Relaxed structures from a DFT study of Cu on Ga's site at the As core of the perfect 60° dislocation in GaAs (F-43m)

They can include metastable forms and reference structures, such as a clean host or a free molecule. Learned potentials proposed many of the starting structures, and made any amorphous part.

The defect in the dipole's cell (As288CuGa287, charge -2), relaxed in r2SCAN:
576
Lattice="18.9511 -19.7375 -0.8986 22.6495 19.7375 0.508 0 0 16.0337" pbc="T T T"
As 24.824 -0.432 -0.223
As 23.02 -3.711 0.017
Ga 18.335 -2.876 0.001
Ga 25.323 -2.869 0.02
Ga 23.189 -6.176 0.145
As 16.1 -3.752 0.094
As 20.642 -16.864 0.211
Ga 23.03 -16.038 0.207
As 23.204 -13.567 0.237
As 25.621 -10.283 0.233
Ga 20.94 -9.458 0.225
As 20.882 -6.996 0.166
As 27.962 -6.914 0.21
Ga 16.273 -6.188 0.226
As 30.338 -3.429 0.193
Ga 16.127 -16.037 0.27
As 16.283 -13.583 0.328
Ga 25.582 -12.784 0.254
Ga 18.591 -12.744 0.267
As 18.633 -10.288 0.269
Ga 27.968 -9.439 0.273
Ga 30.303 -5.99 0.275
Ga 14.077 -9.479 0.387
As 14.018 -7.06 0.391
Ga 11.65 -3.01 0.405
As 11.145 -0.648 0.374
As 11.79 -10.287 0.514
Ga 32.875 -2.736 0.497
Ga 9.478 -6.363 0.623
As 7.164 -7.048 0.728
As 9.476 -3.986 0.747
As 40.425 -0.438 0.666
As 33.502 -0.314 0.74
Ga 35.914 0.447 0.697
As 36.463 2.869 0.84
Ga 5.17 -2.849 0.879
Ga 1.2 0.439 1.049
Ga 32.14 3.974 1.011
Ga 34.449 7.047 0.963
As 5.712 -0.444 1.072
Ga 8.13 0.403 1.067
As 8.898 2.746 1.134
As 29.905 3.114 1.147
As 32.135 6.362 1.063
Ga 27.561 7.077 1.244
Ga 29.815 10.284 1.167
Cu 11.304 3.475 1.289
As 11.313 5.91 1.259
Ga 13.58 6.901 1.326
As 13.659 9.443 1.276
As 27.523 9.496 1.261
Ga 25.33 13.59 1.343
Ga 25.442 3.744 1.416
As 18.397 6.146 1.409
As 25.313 6.189 1.356
Ga 20.697 6.977 1.406
As 20.665 9.441 1.378
Ga 15.991 10.269 1.35
Ga 22.967 10.279 1.354
As 23.026 12.736 1.383
As 16.065 12.762 1.356
Ga 18.421 13.557 1.399
As 25.502 16.039 1.422
As 16.237 2.836 1.464
As 23.21 2.86 1.508
Ga 18.531 3.676 1.495
As 18.621 16.022 1.461
Ga 20.995 16.864 1.468
As 14.424 -0.536 1.555
Ga 16.65 0.394 1.667
Ga 23.616 0.421 1.737
As 21.363 -0.442 1.755
As 28.275 -0.354 1.778
As 19.521 -3.718 2.028
Ga 21.795 -2.882 1.99
As 26.607 -3.654 2.069
Ga 14.928 -2.905 2.076
Ga 28.951 -2.768 2.126
Ga 30.269 0.907 2.071
Ga 19.541 -16.027 2.224
Ga 22.056 -12.743 2.24
As 22.105 -10.274 2.231
Ga 24.439 -9.462 2.226
As 17.427 -7.015 2.229
As 24.397 -6.981 2.165
Ga 19.705 -6.171 2.161
Ga 26.723 -6.135 2.191
As 17.201 -16.885 2.262
As 19.719 -13.568 2.264
Ga 15.189 -12.729 2.347
As 29.121 -10.308 2.301
Ga 17.493 -9.46 2.277
As 31.478 -6.881 2.311
As 15.207 -10.296 2.376
Ga 12.876 -6.258 2.412
As 12.753 -3.851 2.393
Ga 10.644 -9.516 2.541
Ga 33.853 -6.12 2.455
As 34.014 -3.633 2.509
As 10.618 -7.12 2.599
Ga 36.45 -2.861 2.572
As 36.969 -0.431 2.69
Ga 39.353 0.42 2.68
Ga 6.078 -6.2 2.756
Ga 8.47 -3.075 2.791
Ga 32.571 0.734 2.788
As 6.166 -3.772 2.854
Ga 35.466 3.791 2.865
As 35.545 6.213 2.946
As 2.268 -0.419 3.048
As 33.174 3.089 2.984
As 9.066 -0.714 3.072
Ga 4.651 0.437 3.072
As 5.199 2.857 3.11
Ga 7.675 3.588 3.081
Ga 30.998 7.12 3.091
As 30.968 9.52 3.148
As 12.643 2.724 3.207
Ga 28.76 3.907 3.169
As 7.785 6.095 3.159
As 28.72 6.314 3.231
Ga 10.178 6.885 3.183
As 14.865 6.102 3.341
Ga 12.487 10.319 3.254
Ga 26.393 10.309 3.281
As 26.428 12.743 3.33
Ga 13.152 0.322 3.44
As 26.598 2.916 3.426
Ga 14.932 3.594 3.437
As 21.879 6.159 3.414
Ga 17.179 6.951 3.396
Ga 24.156 7.007 3.364
As 17.175 9.437 3.361
As 24.112 9.457 3.35
Ga 19.499 10.258 3.382
As 19.569 12.727 3.4
Ga 21.897 13.563 3.397
Ga 24.432 16.889 3.442
As 19.764 2.855 3.523
Ga 22.032 3.701 3.495
As 22.095 16.02 3.462
As 17.894 -0.448 3.72
Ga 20.15 0.409 3.717
Ga 27.042 0.5 3.729
As 24.824 -0.432 3.785
As 23.019 -3.711 4.025
Ga 18.334 -2.876 4.009
Ga 25.323 -2.869 4.028
As 16.099 -3.752 4.096
As 20.643 -16.864 4.223
Ga 23.029 -16.035 4.212
As 23.202 -13.565 4.245
Ga 25.579 -12.784 4.247
As 25.618 -10.283 4.241
Ga 20.94 -9.457 4.232
As 20.881 -6.996 4.173
As 27.961 -6.915 4.222
Ga 16.273 -6.189 4.232
Ga 23.189 -6.176 4.153
As 30.338 -3.431 4.202
Ga 16.127 -16.037 4.28
As 16.283 -13.583 4.337
Ga 18.591 -12.744 4.276
As 18.632 -10.288 4.276
Ga 27.964 -9.439 4.28
Ga 30.303 -5.991 4.284
Ga 14.076 -9.477 4.395
As 14.017 -7.057 4.398
Ga 11.651 -3.007 4.416
As 11.153 -0.639 4.381
As 11.79 -10.286 4.522
Ga 32.874 -2.737 4.506
Ga 9.479 -6.36 4.63
As 7.165 -7.047 4.735
As 40.425 -0.439 4.675
As 33.501 -0.315 4.749
Ga 35.913 0.447 4.706
As 9.476 -3.981 4.752
As 36.462 2.869 4.85
Ga 5.178 -2.849 4.883
Ga 32.139 3.974 5.019
Ga 34.449 7.047 4.972
As 5.723 -0.44 5.075
Ga 8.166 0.344 5.059
Ga 1.2 0.439 5.058
As 8.843 2.75 5.123
As 32.135 6.362 5.072
As 29.904 3.114 5.155
Ga 11.427 3.418 5.219
As 11.319 5.989 5.242
Ga 29.816 10.286 5.175
Ga 13.647 6.903 5.321
Ga 27.561 7.078 5.252
As 13.657 9.438 5.281
As 27.524 9.497 5.269
Ga 25.443 3.744 5.424
As 18.401 6.147 5.414
As 25.313 6.19 5.364
Ga 20.702 6.978 5.413
As 20.667 9.442 5.386
Ga 15.995 10.264 5.355
Ga 22.969 10.281 5.362
As 23.028 12.737 5.391
As 16.062 12.758 5.364
Ga 18.42 13.554 5.407
Ga 25.333 13.591 5.351
As 25.508 16.041 5.429
As 16.262 2.828 5.472
As 23.211 2.86 5.515
Ga 18.551 3.678 5.507
As 18.619 16.02 5.469
Ga 20.995 16.862 5.477
As 14.449 -0.548 5.559
Ga 16.673 0.385 5.683
Ga 23.617 0.421 5.745
As 21.365 -0.444 5.762
As 28.274 -0.355 5.785
As 19.523 -3.72 6.034
Ga 21.797 -2.883 5.998
As 26.606 -3.654 6.078
Ga 14.938 -2.92 6.086
Ga 28.95 -2.769 6.135
Ga 30.268 0.907 6.078
Ga 19.541 -16.027 6.234
Ga 22.056 -12.742 6.249
As 22.103 -10.274 6.239
Ga 24.438 -9.463 6.234
As 17.427 -7.015 6.236
As 24.397 -6.982 6.173
Ga 19.706 -6.173 6.169
Ga 26.722 -6.136 6.201
As 17.201 -16.886 6.271
As 19.719 -13.568 6.273
As 29.123 -10.327 6.303
Ga 17.493 -9.46 6.285
As 31.477 -6.89 6.319
Ga 15.188 -12.729 6.356
As 15.206 -10.295 6.384
Ga 12.876 -6.258 6.42
As 12.754 -3.85 6.403
Ga 10.644 -9.515 6.549
Ga 33.852 -6.126 6.464
As 34.013 -3.637 6.517
As 10.617 -7.119 6.607
Ga 36.449 -2.864 6.58
As 36.968 -0.432 6.698
Ga 39.353 0.419 6.689
Ga 6.078 -6.201 6.764
Ga 8.47 -3.086 6.799
Ga 32.57 0.734 6.797
As 6.165 -3.772 6.863
Ga 35.464 3.791 6.873
As 33.172 3.089 6.992
As 35.544 6.213 6.954
As 9.064 -0.722 7.093
As 2.276 -0.417 7.054
Ga 4.663 0.435 7.078
As 5.215 2.861 7.112
Ga 7.682 3.606 7.128
Ga 30.998 7.12 7.1
Ga 28.761 3.907 7.177
As 7.774 6.103 7.168
As 28.72 6.314 7.239
Ga 10.161 6.869 7.231
As 30.968 9.52 7.157
As 12.681 2.7 7.322
Ga 12.491 10.308 7.265
Ga 26.394 10.309 7.289
As 26.429 12.744 7.338
Ga 13.16 0.24 7.443
As 26.599 2.916 7.434
Ga 14.997 3.619 7.434
As 14.878 6.112 7.36
As 21.881 6.159 7.422
Ga 17.2 6.956 7.406
Ga 24.158 7.008 7.372
As 17.177 9.439 7.37
As 24.113 9.457 7.358
Ga 19.503 10.259 7.39
As 19.57 12.727 7.409
Ga 21.899 13.563 7.405
Ga 24.436 16.89 7.449
As 19.773 2.854 7.534
Ga 22.04 3.702 7.506
As 22.098 16.021 7.47
As 17.906 -0.452 7.733
Ga 20.161 0.407 7.727
Ga 27.042 0.5 7.737
As 24.824 -0.432 7.793
As 23.02 -3.712 8.032
Ga 18.34 -2.882 8.019
Ga 25.323 -2.868 8.036
As 16.105 -3.758 8.107
As 20.652 -16.863 8.228
Ga 23.042 -16.034 8.224
Ga 20.939 -9.457 8.241
As 20.882 -6.996 8.181
As 27.962 -6.925 8.227
Ga 16.275 -6.194 8.242
Ga 23.189 -6.177 8.161
As 30.337 -3.435 8.21
Ga 16.124 -16.037 8.287
As 16.282 -13.583 8.345
As 23.203 -13.565 8.254
Ga 25.576 -12.781 8.272
Ga 18.59 -12.744 8.284
As 18.632 -10.288 8.284
As 25.617 -10.284 8.251
Ga 27.966 -9.453 8.292
Ga 30.302 -5.997 8.292
Ga 14.076 -9.478 8.403
As 14.017 -7.058 8.406
Ga 11.651 -3.018 8.431
As 11.148 -0.645 8.404
As 11.79 -10.286 8.53
Ga 32.873 -2.739 8.514
Ga 9.479 -6.363 8.64
As 7.165 -7.047 8.745
As 40.428 -0.439 8.682
Ga 35.912 0.445 8.714
As 9.474 -3.983 8.764
As 33.5 -0.316 8.757
Ga 5.177 -2.851 8.894
As 36.46 2.868 8.857
Ga 32.139 3.974 9.028
Ga 34.449 7.047 8.98
As 5.719 -0.439 9.088
Ga 8.158 0.331 9.082
Ga 1.205 0.44 9.065
As 32.134 6.362 9.08
As 8.836 2.743 9.157
As 29.904 3.114 9.164
Ga 29.816 10.285 9.184
Ga 11.385 3.435 9.293
As 11.322 5.992 9.273
Ga 13.657 6.906 9.347
Ga 27.562 7.078 9.261
As 13.658 9.437 9.294
As 27.524 9.498 9.277
Ga 25.447 3.745 9.433
As 18.405 6.148 9.427
As 25.314 6.19 9.373
Ga 20.706 6.979 9.423
As 20.668 9.442 9.395
Ga 15.999 10.263 9.367
Ga 22.97 10.281 9.371
As 23.028 12.738 9.4
As 16.062 12.756 9.373
Ga 18.421 13.554 9.416
Ga 25.333 13.591 9.36
As 25.507 16.041 9.438
As 16.263 2.828 9.486
As 23.216 2.86 9.525
Ga 18.558 3.679 9.513
As 18.62 16.019 9.477
Ga 20.996 16.862 9.485
As 14.454 -0.549 9.572
Ga 16.681 0.381 9.69
As 21.37 -0.445 9.773
As 28.275 -0.355 9.793
Ga 23.621 0.421 9.755
As 19.526 -3.722 10.045
Ga 21.8 -2.885 10.007
As 26.606 -3.655 10.083
Ga 14.939 -2.929 10.095
Ga 28.95 -2.77 10.142
Ga 30.268 0.907 10.087
Ga 19.541 -16.027 10.238
As 22.103 -10.274 10.247
Ga 24.438 -9.463 10.247
As 17.429 -7.018 10.245
As 24.397 -6.982 10.181
Ga 19.707 -6.175 10.178
Ga 26.723 -6.138 10.206
As 17.201 -16.885 10.276
As 19.719 -13.568 10.28
Ga 22.056 -12.742 10.261
As 29.124 -10.328 10.318
Ga 17.494 -9.462 10.294
As 31.477 -6.89 10.328
Ga 15.189 -12.73 10.363
As 15.207 -10.297 10.391
Ga 12.877 -6.262 10.429
As 12.755 -3.853 10.416
Ga 33.852 -6.126 10.473
As 34.013 -3.637 10.525
Ga 10.644 -9.516 10.558
As 10.618 -7.12 10.617
Ga 36.449 -2.864 10.588
As 36.969 -0.432 10.705
Ga 39.353 0.419 10.695
Ga 6.077 -6.202 10.774
Ga 8.467 -3.088 10.813
Ga 32.57 0.734 10.805
As 6.162 -3.773 10.874
Ga 35.464 3.791 10.881
As 33.172 3.089 11
As 35.544 6.213 10.962
As 9.053 -0.725 11.117
As 2.275 -0.417 11.063
Ga 4.662 0.435 11.095
As 5.216 2.86 11.127
Ga 30.998 7.12 11.108
Ga 7.682 3.604 11.176
Ga 28.761 3.907 11.187
As 7.774 6.102 11.187
As 28.72 6.314 11.248
As 30.968 9.52 11.165
As 12.679 2.699 11.341
Ga 10.162 6.867 11.275
Ga 12.491 10.308 11.282
Ga 26.393 10.309 11.298
As 26.428 12.743 11.347
As 26.599 2.916 11.444
Ga 14.995 3.62 11.45
As 14.878 6.113 11.38
As 21.882 6.159 11.433
Ga 17.2 6.956 11.419
Ga 24.158 7.008 11.381
As 17.177 9.439 11.382
As 24.113 9.457 11.367
Ga 19.503 10.259 11.4
As 19.57 12.727 11.417
Ga 21.899 13.563 11.414
Ga 13.164 0.235 11.46
As 19.773 2.855 11.543
Ga 22.041 3.702 11.513
As 22.098 16.021 11.479
Ga 24.435 16.89 11.459
As 17.905 -0.452 11.743
Ga 20.16 0.407 11.734
Ga 27.043 0.5 11.746
As 24.825 -0.433 11.803
As 23.021 -3.712 12.042
Ga 18.341 -2.882 12.026
Ga 25.324 -2.87 12.045
As 16.106 -3.759 12.116
As 20.644 -16.864 12.233
Ga 23.03 -16.034 12.235
As 20.882 -6.996 12.191
As 27.962 -6.917 12.233
Ga 16.276 -6.195 12.25
Ga 23.19 -6.176 12.17
As 30.338 -3.431 12.217
Ga 16.127 -16.037 12.294
As 23.203 -13.565 12.264
Ga 25.58 -12.784 12.296
Ga 18.591 -12.744 12.292
As 18.632 -10.288 12.294
As 25.619 -10.284 12.26
Ga 20.94 -9.458 12.251
Ga 27.966 -9.442 12.305
Ga 30.302 -5.992 12.301
As 16.283 -13.583 12.353
Ga 14.077 -9.481 12.411
As 14.02 -7.062 12.414
Ga 11.649 -3.019 12.444
As 11.147 -0.646 12.414
As 11.79 -10.287 12.539
Ga 32.874 -2.737 12.522
Ga 9.479 -6.363 12.649
As 40.425 -0.439 12.69
Ga 35.913 0.446 12.721
As 7.165 -7.048 12.753
As 9.472 -3.984 12.776
As 33.501 -0.315 12.765
Ga 5.175 -2.849 12.905
As 36.462 2.869 12.865
Ga 32.14 3.974 13.037
Ga 34.449 7.046 12.989
As 5.719 -0.44 13.101
Ga 8.16 0.343 13.108
Ga 1.201 0.439 13.073
As 32.135 6.362 13.089
As 8.845 2.746 13.188
As 29.904 3.114 13.173
Ga 29.816 10.285 13.192
As 11.32 5.983 13.303
Ga 27.561 7.078 13.27
As 13.656 9.438 13.307
As 27.524 9.497 13.286
Ga 11.436 3.411 13.37
Ga 25.444 3.744 13.442
As 18.401 6.148 13.439
As 25.314 6.189 13.382
Ga 13.646 6.904 13.37
Ga 20.702 6.978 13.432
As 20.667 9.442 13.404
Ga 15.995 10.264 13.379
Ga 22.969 10.281 13.379
As 23.028 12.737 13.408
As 16.063 12.758 13.382
Ga 18.42 13.554 13.425
Ga 25.332 13.591 13.368
As 25.506 16.041 13.447
As 16.26 2.832 13.498
As 23.212 2.86 13.534
Ga 18.551 3.679 13.519
As 18.62 16.02 13.486
Ga 20.995 16.862 13.493
As 14.446 -0.55 13.589
Ga 16.67 0.386 13.694
As 21.366 -0.443 13.782
As 28.275 -0.354 13.803
Ga 23.618 0.421 13.763
Ga 21.798 -2.883 14.016
As 19.524 -3.72 14.055
As 26.607 -3.654 14.093
Ga 14.937 -2.925 14.101
Ga 30.269 0.907 14.096
Ga 19.54 -16.027 14.248
As 24.397 -6.981 14.19
Ga 19.706 -6.173 14.187
Ga 26.723 -6.136 14.215
Ga 28.951 -2.768 14.151
As 17.201 -16.885 14.285
As 19.719 -13.568 14.289
Ga 22.056 -12.743 14.27
As 22.104 -10.274 14.257
As 29.123 -10.317 14.32
Ga 17.493 -9.46 14.303
Ga 24.44 -9.462 14.255
As 17.427 -7.015 14.256
As 31.478 -6.882 14.335
Ga 15.189 -12.73 14.372
As 15.207 -10.296 14.401
Ga 12.878 -6.267 14.436
As 12.758 -3.86 14.421
Ga 33.853 -6.121 14.482
As 34.014 -3.634 14.533
Ga 10.644 -9.517 14.566
As 10.618 -7.122 14.625
Ga 36.45 -2.862 14.597
As 36.969 -0.431 14.714
Ga 39.353 0.42 14.704
Ga 6.075 -6.203 14.782
Ga 8.46 -3.084 14.824
Ga 32.572 0.734 14.813
As 6.158 -3.777 14.884
Ga 35.466 3.791 14.89
As 33.174 3.089 15.009
As 35.545 6.213 14.971
As 9.036 -0.726 15.14
As 2.269 -0.419 15.071
Ga 4.653 0.437 15.103
As 5.201 2.858 15.129
Ga 30.998 7.12 15.117
Ga 7.672 3.585 15.218
Ga 28.761 3.907 15.195
As 7.786 6.094 15.195
As 30.968 9.519 15.174
As 28.72 6.314 15.256
Ga 10.182 6.875 15.323
Ga 12.487 10.318 15.292
Ga 26.392 10.307 15.307
Ga 13.132 0.312 15.438
Ga 14.923 3.597 15.436
As 14.865 6.106 15.396
As 21.879 6.159 15.441
Ga 17.179 6.952 15.428
Ga 24.156 7.007 15.39
As 17.175 9.438 15.391
As 24.111 9.456 15.376
Ga 19.499 10.259 15.408
As 19.57 12.727 15.426
As 26.426 12.741 15.356
Ga 21.897 13.563 15.422
As 12.62 2.732 15.465
As 26.599 2.916 15.452
Ga 22.033 3.701 15.522
As 22.096 16.021 15.487
Ga 24.433 16.89 15.467
As 19.764 2.856 15.553
Ga 20.151 0.41 15.743
As 17.895 -0.447 15.752
Ga 27.042 0.5 15.755
